formula	case	functional	remark	result
Si–O bond-breaking reaction of the SiO₂ model cluster Si(OSiH₃)₂(OH)-OSiH₃ with HO₂⁻ (O–O bond retained) in water	microsolvated by 3 extra waters, 1 mol/L etchant, associative route	ωB97M-V/SMD//B3LYP-D4	this method missed its lab check	Gibbs energy of the reactant complex relative to the separated reactants (25 °C) -17.6 kJ/mol; Gibbs energy of the first transition state relative to the separated reactants (Si-O forms, 25 °C) 35.6 kJ/mol; Gibbs energy of the intermediate relative to the separated reactants (adduct, 25 °C) 0.8 kJ/mol; Gibbs energy of the second transition state relative to the separated reactants (Si-O breaks, 25 °C) 48.1 kJ/mol; Gibbs energy of the product complex relative to the separated reactants (25 °C) 8.8 kJ/mol
aqueous cleavage of the Sn-O bond of Sn(OH)3-OGa(OH)2(H2O) (a cluster model of an oxide of In, Ga, Zn or Sn, such as IGZO or ITO) by F⁻	3 added explicit waters, c(etchant) = 1 mol/L, via initial addition of the new group to the metal	ωB97M-V/C-PCM//B3LYP-D4	this method missed its lab check; includes the metal's uptake of water; the metal may hold too few waters; forms with a further bridge, which can be much lower, were left out	Gibbs energy of the reactant complex relative to the separated reactants (25 °C) -85.0 kJ/mol; Gibbs energy of the first transition state relative to the separated reactants (Sn-F forms and H transfer, 25 °C) -54.9 kJ/mol; Gibbs energy of the intermediate relative to the separated reactants (with the bond whole and a new group other than water on the metal, 25 °C) -109.7 kJ/mol; Gibbs energy of the second transition state relative to the separated reactants (Sn-O breaks, 25 °C) -62.0 kJ/mol; Gibbs energy of the product complex relative to the separated reactants (25 °C) -90.3 kJ/mol
OH⁻-mediated Si–C bond scission in the SiCN model cluster Si(NH₂)₃-CH₂SiH₃ in water	microsolvated by 3 extra waters, 1 mol/L etchant, associative route	PBE0-D3(BJ)/SMD//B3LYP-D4	this method missed its lab check	Gibbs energy of the reactant complex relative to the separated reactants (25 °C) 23.8 kJ/mol; Gibbs energy of the first transition state relative to the separated reactants (Si-O forms, 25 °C) 70.5 kJ/mol; Gibbs energy of the intermediate relative to the separated reactants (adduct, 25 °C) 49.3 kJ/mol; Gibbs energy of the second transition state relative to the separated reactants (Si-C breaks and H transfer, 25 °C) 103.9 kJ/mol; Gibbs energy of the product complex relative to the separated reactants (25 °C) -71.6 kJ/mol
aqueous reaction Si(NHSiH₃)(OH)₂-NHSiH₃ + HF₂⁻ (Si–N scission, SiN_x cluster model)	microsolvated by 3 extra waters, 1 mol/L etchant, associative route	LC-ωPBE-D3(BJ)/SMD//B3LYP-D4	this method missed its lab check	Gibbs energy of the reactant complex relative to the separated reactants (25 °C) 14.3 kJ/mol; Gibbs energy of the first transition state relative to the separated reactants (Si-F forms, 25 °C) 58.8 kJ/mol; Gibbs energy of the intermediate relative to the separated reactants (adduct, 25 °C) 8.5 kJ/mol; Gibbs energy of the second transition state relative to the separated reactants (Si-N breaks, 25 °C) 16.9 kJ/mol; Gibbs energy of the product complex relative to the separated reactants (25 °C) -4.9 kJ/mol
the aqueous cleavage of the Si-N bond of Si(NHSiH3)2(OH)-NHSiH3 (a cluster model of silicon nitride) by NH2OH (by its O)	3 further explicit waters, etchant at 1 mol/L, associative path	r2SCAN-D4/SMD//B3LYP-D4	this method missed its lab check	Gibbs energy of the reactant complex relative to the separated reactants (25 °C) 12.8 kJ/mol; Gibbs energy of the first transition state relative to the separated reactants (Si-O forms, 25 °C) 51.0 kJ/mol; Gibbs energy of the first intermediate relative to the separated reactants (adduct, 25 °C) 50.7 kJ/mol; Gibbs energy of the second transition state relative to the separated reactants (H transfer, 25 °C) 52.2 kJ/mol; Gibbs energy of the second intermediate relative to the separated reactants (adduct, 25 °C) 28.7 kJ/mol; Gibbs energy of the third intermediate relative to the separated reactants (adduct, 25 °C) 28.8 kJ/mol
aqueous cleavage of the Si-O bond of Si(OCH3)2(CH2OC(O)(C(CH3)(=CH2)))-OCH3 by acid hydrolysis with H3O⁺	microsolvated by 3 extra waters, 1 mol/L etchant, associative route	PBE0-D3(BJ)/SMD//B3LYP-D4	this method missed its lab check; probably too high, as the hydronium must stay beside the bond	Gibbs energy of the reactant complex relative to the separated reactants (25 °C) 6.7 kJ/mol; Gibbs energy of the first transition state relative to the separated reactants (Si-O forms and H transfer, 25 °C) 66.8 kJ/mol; Gibbs energy of the first intermediate relative to the separated reactants (adduct, 25 °C) 57.0 kJ/mol; Gibbs energy of the second intermediate relative to the separated reactants (adduct, 25 °C) 54.9 kJ/mol; Gibbs energy of the second transition state relative to the separated reactants (Si-O breaks and H transfer, 25 °C) 63.2 kJ/mol; Gibbs energy of the product complex relative to the separated reactants (25 °C) 3.3 kJ/mol
oxidative attack of H₂O₂ together with HCl on the Si–Si bond of the silicon model cluster Si(SiH₃)F₂-SiH₃ in water	3 additional explicit water molecules, 1 M preassociated etchant, stepwise oxidation	PBE0-D3(BJ)/SMD//B3LYP-D4	this method missed its lab check	Gibbs energy of the reactant complex relative to the separated reactants (25 °C) 21.1 kJ/mol; Gibbs energy of the intermediate relative to the separated reactants (adduct, 25 °C) 53.0 kJ/mol; Gibbs energy of the second transition state relative to the separated reactants (Si-O forms, Si-Si breaks, O-O breaks and H transfer, 25 °C) 70.5 kJ/mol; Gibbs energy of the product complex relative to the separated reactants (25 °C) -514.9 kJ/mol
aqueous etch step in which H2O cleaves the Ge-Ge bond of GeH₂(GeH₃)-GeH₃ (cluster model of Ge) with assistance from NH₃	3 additional explicit water molecules, 1 M etchant, direct pathway without adduct formation	ωB97M-V/C-PCM//B3LYP-D4	this method missed its lab check	Gibbs energy of the reactant complex relative to the separated reactants (25 °C) 45.1 kJ/mol; Gibbs energy of the intermediate relative to the separated reactants (with the bond broken and a new group on the center, 25 °C) 124.7 kJ/mol; Gibbs energy of the second transition state relative to the separated reactants (H transfer, 25 °C) 148.2 kJ/mol; Gibbs energy of the product complex relative to the separated reactants (25 °C) 50.2 kJ/mol
aqueous cleavage of the Sn-O bond of Sn(OH)3-OGa(OH)2(H2O) (a cluster model of an oxide of In, Ga, Zn or Sn, such as IGZO or ITO) by HF with H3O⁺	pathway with the new ligand coordinating to the metal first, 3 additional explicit waters, preformed etchant complex at 1 mol/L	PBE0-D3(BJ)/SMD//B3LYP-D4	this method missed its lab check; includes the metal's uptake of water; the metal may hold too few waters; forms with a further bridge, which can be much lower, were left out	Gibbs energy of the reactant complex relative to the separated reactants (25 °C) -75.2 kJ/mol; Gibbs energy of the first transition state relative to the separated reactants (Sn-F forms, 25 °C) -40.8 kJ/mol; Gibbs energy of the first intermediate relative to the separated reactants (with the bond whole and a new group other than water on the metal, 25 °C) -107.1 kJ/mol; Gibbs energy of the second intermediate relative to the separated reactants (with the bond whole and a new group other than water on the metal, 25 °C) -59.1 kJ/mol; Gibbs energy of the third transition state relative to the separated reactants (Sn-O breaks, 25 °C) -59.8 kJ/mol; Gibbs energy of the product complex relative to the separated reactants (25 °C) -101.0 kJ/mol
aqueous reaction Si(OH)₃-NHSiH₃ + NH₂O⁻ (Si–N scission, SiN_x cluster model)	microsolvated by 3 extra waters, 1 mol/L etchant, associative route	ωB97M-V/SMD//B3LYP-D4	this method missed its lab check	Gibbs energy of the reactant complex relative to the separated reactants (25 °C) -17.9 kJ/mol; Gibbs energy of the first transition state relative to the separated reactants (Si-O forms, 25 °C) 19.2 kJ/mol; Gibbs energy of the first intermediate relative to the separated reactants (adduct, 25 °C) -8.4 kJ/mol; Gibbs energy of the second transition state relative to the separated reactants (H transfer, 25 °C) 36.4 kJ/mol; Gibbs energy of the second intermediate relative to the separated reactants (adduct, 25 °C) 29.2 kJ/mol; Gibbs energy of the product complex relative to the separated reactants (25 °C) -31.9 kJ/mol
the aqueous cleavage of the B-O bond of B(OH)F-OSi(OH)3 (a cluster model of borosilicate glass) by water	3 further explicit waters, in pure water, associative path	r2SCAN-D4/SMD//B3LYP-D4	this method missed its lab check	Gibbs energy of the reactant complex relative to the separated reactants (25 °C) 2.4 kJ/mol; Gibbs energy of the first transition state relative to the separated reactants (B-O forms, 25 °C) 16.2 kJ/mol; Gibbs energy of the first intermediate relative to the separated reactants (adduct, 25 °C) -4.6 kJ/mol; Gibbs energy of the second intermediate relative to the separated reactants (adduct, 25 °C) 0.5 kJ/mol; Gibbs energy of the third intermediate relative to the separated reactants (adduct, 25 °C) 12.4 kJ/mol; Gibbs energy of the fourth transition state relative to the separated reactants (B-O breaks, 25 °C) 24.1 kJ/mol
HCl-mediated Sc–N bond scission in the ScN model cluster Sc(OH)₂(H₂O)-NHSc(OH)₂(H₂O) in water	pathway with the new ligand coordinating to the metal first, 3 additional explicit waters, preformed etchant complex at 1 mol/L	ωB97M-V/SMD//B3LYP-D4	this method missed its lab check; includes the metal's uptake of water; the metal may hold too few waters; forms with a further bridge, which can be much lower, were left out	Gibbs energy of the reactant complex relative to the separated reactants (25 °C) -127.2 kJ/mol; Gibbs energy of the first transition state relative to the separated reactants (Sc-Cl forms, 25 °C) -79.2 kJ/mol; Gibbs energy of the intermediate relative to the separated reactants (with the bond whole and a new group other than water on the metal, 25 °C) -125.3 kJ/mol; Gibbs energy of the second transition state relative to the separated reactants (Sc-N breaks and H transfer, 25 °C) -61.1 kJ/mol; Gibbs energy of the product complex relative to the separated reactants (25 °C) -153.1 kJ/mol
aqueous reaction in which water splits the Si-O bond of the Al-silicate cluster Si(OH)₃-OAl(OH)₂(H₂O)	in neat water with 3 additional explicit waters, associative route	PBE0-D3(BJ)/SMD//B3LYP-D4	this method missed its lab check; includes the metal's uptake of water; the metal may hold too few waters; forms with a further bridge, which can be much lower, were left out	Gibbs energy of the reactant complex relative to the separated reactants (25 °C) -26.4 kJ/mol; Gibbs energy of the first transition state relative to the separated reactants (Si-O forms and H transfer, 25 °C) 51.5 kJ/mol; Gibbs energy of the first intermediate relative to the separated reactants (adduct, 25 °C) 49.4 kJ/mol; Gibbs energy of the second transition state relative to the separated reactants (2 H transfers, 25 °C) 57.4 kJ/mol; Gibbs energy of the second intermediate relative to the separated reactants (adduct, 25 °C) 38.8 kJ/mol; Gibbs energy of the third transition state relative to the separated reactants (Si-O breaks, 25 °C) 43.6 kJ/mol
aqueous-phase oxidation of Ge(SiH₃)(OH)₂-SiH₃ (a model cluster for SiGe) with H₂O₂ at the Ge-Si bond	3 additional explicit water molecules, 1 M etchant, stepwise oxidation	ωB97M-V/SMD//B3LYP-D4	this method missed its lab check	Gibbs energy of the reactant complex relative to the separated reactants (25 °C) 18.1 kJ/mol; Gibbs energy of the first transition state relative to the separated reactants (Si-O forms and 2 H transfers, 25 °C) 84.9 kJ/mol; Gibbs energy of the first intermediate relative to the separated reactants (with the bond whole, 25 °C) 79.2 kJ/mol; Gibbs energy of the second transition state relative to the separated reactants (Ge-Si breaks, 25 °C) 80.4 kJ/mol; Gibbs energy of the second intermediate relative to the separated reactants (with the bond broken and nothing in its place, 25 °C) 27.6 kJ/mol; Gibbs energy of the third transition state relative to the separated reactants (Ge-O forms, O-O breaks and 2 H transfers, 25 °C) 66.4 kJ/mol
aqueous oxidation of the Si-Si bond of SiF2-Si on an edge of a ten-atom cage cut from silicon and capped with H, as on a (100) face (a cluster model of silicon) by peracetic acid	3 additional explicit water molecules, 1 M etchant, stepwise oxidation	ωB97M-V/C-PCM//B3LYP-D4	this method missed its lab check	Gibbs energy of the reactant complex relative to the separated reactants (25 °C) 32.2 kJ/mol; Gibbs energy of the first transition state relative to the separated reactants (Si-O forms and H transfer, 25 °C) 43.2 kJ/mol; Gibbs energy of the intermediate relative to the separated reactants (adduct, 25 °C) 46.4 kJ/mol; Gibbs energy of the second transition state relative to the separated reactants (Si-O forms, Si-Si breaks, O-O breaks and H transfer, 25 °C) 71.5 kJ/mol; Gibbs energy of the product complex relative to the separated reactants (25 °C) -495.4 kJ/mol
aqueous reaction SiF₃-NHSiH₃ + NH₂O⁻ (Si–N scission, SiN_x cluster model)	microsolvated by 3 extra waters, 1 mol/L etchant, associative route	r2SCAN-D4/SMD//B3LYP-D4	this method missed its lab check	Gibbs energy of the reactant complex relative to the separated reactants (25 °C) -1.3 kJ/mol; Gibbs energy of the first transition state relative to the separated reactants (Si-N forms and H transfer, 25 °C) 14.8 kJ/mol; Gibbs energy of the first intermediate relative to the separated reactants (adduct, 25 °C) -44.7 kJ/mol; Gibbs energy of the second transition state relative to the separated reactants (Si-O forms and Si-N breaks, 25 °C) -16.2 kJ/mol; Gibbs energy of the second intermediate relative to the separated reactants (adduct, 25 °C) -68.1 kJ/mol; Gibbs energy of the third transition state relative to the separated reactants (Si-O forms, 25 °C) -26.7 kJ/mol